Calculated properties

OSG (SiCOH) with a Si-CH₂-Si to Si-O-Si ratio of 1:3 (Si₃₂C₁₆O₄₈H₃₂ cell), one CO2 molecule, at one cell's bottleneck, in a ring of 8 Si, 2 C and 6 O atoms, centred 1.58 Å from the nearest atom of the undisturbed glass, closest contact O to H 2.32 Å, at the transition state
functional: r²SCAN+rVV10
remark: the glass is a bond-switching model
harmonic wavenumber ν̃ of the highest-frequency guest mode in a rigid glass matrix: 2410 cm⁻¹
2nd highest harmonic frequency from the guest-only partial Hessian: 1350 cm⁻¹
ω_harm of the guest (3rd highest mode, fixed host): 630 cm⁻¹
harmonic vibrational frequency of the guest's 4th highest mode with the glass atoms frozen: 620 cm⁻¹
harmonic vibrational frequency of the guest's 5th highest mode with the glass atoms frozen: 220 cm⁻¹
harmonic vibrational frequency of the guest's 6th highest mode with the glass atoms frozen: 200 cm⁻¹

the gas-phase ion-pair formation e⁻ + SiHClBr2 → SiHClBr⁺ + Br⁻ + e⁻
functional: PBE0-D3(BJ)//ωB97X-D3(BJ)
remark: not checked against measurements
thermochemical threshold Eth(0 K): 8.39 eV

amorphous Si2N2O with 1.7 NH2, 3.4 OH and 3.4 NH per nm², etch step (*NH)2(*O)Si(OH) + HCl(g) → (*NH)(*O)SiCl(OH) + *NH2 (HCl breaking the Si-N back bond), at the Si that starts bonded to O at 1.62, O at 1.66, N at 1.70 and N at 1.73 Å, whose 1.73 Å bond breaks, 1.18 nm² cell
functional: HSE06-D3(BJ)//r²SCAN+rVV10
remark: r2SCAN+rVV10 missed its lab check on barriers; a higher saddle may lie on the way; its edge-sharing tetrahedra may be unusually reactive; one patch of a glass that a learned potential made; one site of one small amorphous model; the saddle covers only a later part of the step; the surface is metastable, as it has a lower form
ΔETS vs. isolated reactants: 0.05 eV

4H-SiC (space group P6₃mc), fluorine in an interstitial position (Fᵢ), lowest-energy configuration for each charge state
functional: r2SCAN
remark: not checked against measurements
algebraically smallest eigenvalue of Pij, the elastic dipole tensor, in the -1 charge state with EF at the valence-band edge (positive if the crystal expands): 11.2 eV
intermediate principal value of the elastic dipole tensor (positive = expansive) for charge state -1, Fermi level at the VBM: 11.2 eV
largest principal elastic dipole component, q = -1, Fermi level referenced to and set at the VBM (positive sign for lattice dilation): 16.0 eV

YMg₄Cu (space group Cmmm), r²SCAN meta-GGA geometry, axes labelled b, a, c from longest to shortest
functional: HSE06 + Boltzmann transport with a constant mean free path
remark: the same calculation in r2SCAN missed its lab check; so anisotropic that a polycrystal's value can lie far from the mean
apparent carrier conc. n_Hall at 295 K (from magnitude of avg. RH): 3.96 ×10²² cm⁻³
ratio of Hall mobility to mean free path (in nm) at 295 K: 0.801 cm²/(V s)

a-InGaO (In:Ga = 1:5), Ga atom (neighbours O at 1.80, 1.83, 1.85 and 1.86 Å; nearest metal Ga at 2.80 Å; 2.16 Å from the defect) at an O vacancy (charge +2; the missing O was bonded to 4 Ga; nearest metals Ga at 2.2 Å, Ga at 2.2 Å, Ga at 2.5 Å, Ga at 2.7 Å and Ga at 3.5 Å)
functional: r²SCAN ΔSCF
remark: not checked against measurements; a learned potential made the glass; without the cell's charged background, about 0.2 eV higher per unit of positive charge
Ga 2p XPS binding energy shift vs. the mean over Ga atoms in the defect-free film: 0.07 eV

C6* (chain) → CCCC* + C2* on Rh(111), chain-C6: a chain of bare carbon atoms
functional: optB88-vdW//rev-vdW-DF2
remark: the same calculation in rev-vdW-DF2 missed its lab check
transition-state energy relative to the adsorbed reactant: 1.74 eV

single Ru adatom at a B step (with a triangular microfacet) of Ru(0001), with Zn in every third edge site
functional: PBEsol
remark: functionals disagree on its spin; the added element's arrangement is assumed
E(step foot) − E(terrace): -0.606 eV

isolated system of one neutral carbon atom and one neutral cesium atom, lowest-energy electronic solution found, interaction potential in units of the bare nucleus–nucleus Coulomb energy
functional: scalar-relativistic r²SCAN
remark: not checked against measurements
Coulomb screening function at an internuclear distance of 0.15 Å: 0.338
Coulomb screening function at an internuclear distance of 0.2 Å: 0.261
Coulomb screening function at an internuclear distance of 0.25 Å: 0.202
Coulomb screening function at an internuclear distance of 0.3 Å: 0.160
Coulomb screening function at an internuclear distance of 0.35 Å: 0.130
Coulomb screening function at an internuclear distance of 0.4 Å: 0.108

OH- and NH-terminated β-Si₃N₄(0001) (6.0 OH/nm², 6.0 NH/nm²), reaction O-[C4H12NSi]* + Ru(EtCp)2 → O-Ru(EtCp)* + [C4H12NSi]EtCp (Ru(EtCp)2 = bis(ethylcyclopentadienyl)ruthenium) at a full inhibitor layer of bis(dimethylamino)dimethylsilane (bound by SiMe2(NMe2)2 + H* → SiC4H12N* + C2H7N; 2.0 per nm²), less one molecule per cell,, supercell area 1.50 nm², p_gas = 10 Pa
functional: transition-state theory on ωB97M-V//r²SCAN+rVV10
remark: not checked against measurements; from a constrained structure, not a true saddle; the final products' energy is unknown; the slab has a lower form; with estimated vibrations
base-10 logarithm of the per-site net rate in s⁻¹ at 150 °C, assuming no competing reactions: -63.1
base-10 logarithm of the per-site net rate in s⁻¹ at 250 °C, assuming no competing reactions: -51.2
base-10 logarithm of the per-site net rate in s⁻¹ at 350 °C, assuming no competing reactions: -43.1

clean (110) surface of molybdenum, bis(ethylcyclopentadienyl)ruthenium adsorbed on a full inhibitor layer of ethanol (bound by EtOH → C2H5O* + ½ H2; 5.9 per nm²), less one molecule per cell,, supercell area 1.54 nm², p_gas = 10 Pa
functional: transition-state theory on rev-vdW-DF2//r²SCAN+rVV10
remark: not checked against measurements; the reference layer relaxed to a lower form; with estimated vibrations
log10 θeq of the intact molecule at 250 °C, neglecting reactions: -9.6

an extra Cu atom in amorphous SiOCN with 11% H, charge +2, Fermi level at mid-gap, mean over cells' lowest sites
functional: r2SCAN
remark: not checked against measurements; the glass is a bond-switching model
formation energy with μ_Cu = E(bulk Cu): 4.84 eV
incorporation energy relative to an isolated Cu atom: 0.94 eV

amorphous InGaZnO₄ with a low mass density of 5.53 g cm⁻³, O atom (of a hydroxyl; neighbours In at 2.12 Å (which has 6 O), In at 2.23 Å (5 O), In at 2.58 Å (5 O); H at 0.978 Å; 0.98 Å from the defect) at interstitial H (charge -1; as a hydroxyl; nearest metals Ga at 2.4 Å, In at 2.6 Å, In at 2.7 Å, Ga at 2.7 Å and Ga at 2.9 Å)
functional: HSE06 on r²SCAN geometries
remark: such values missed their lab check; a learned potential made the glass; metals trap two of the electrons, and in HSE06 such forms are almost never as stable as charge +1; the sign means little, as η is near 1
nuclear quadrupole coupling constant C_Q of ¹⁷O: -4.96 MHz
ηQ: 0.98

gas-phase reaction Ti(NHtBu)(NMe2)3 → Ti(NMe2)3 + NHtBu
functional: CCSD(T)//PBE0-D3(BJ)
remark: not checked against measurements
bond dissociation enthalpy at 298 K: 377.0 kJ mol⁻¹

H-covered Si(001)-2×1, reaction GeCl2(g) + H* → GeHCl2* (insertion in a surface bond) at a surface Ge atom next to Si, 2.36 nm² cell
functional: r²SCAN+rVV10
length of the new Ge-Ge bond in the product: 2.42 Å
d(Ge–H) of the new bond in the product: 1.53 Å

pristine copper (111) surface, one impact of a neutral 5 eV H atom, normally incident on a substrate at 0 K, aimed 0.1 Å off the outermost copper atom, along a line 0.10 Å from top-layer copper and 1.36 Å from copper 2.1 Å beneath the top, depths from the outermost substrate atom, negative on the vacuum side
functional: r²SCAN molecular dynamics
remark: the total energy wasn't well conserved; one trajectory, not a mean; leaves out the loss to the electrons, which may be larger
instantaneous slab kinetic energy (t = 10.3 fs): 0.33 eV
instantaneous slab kinetic energy (t = 51 fs): 0.07 eV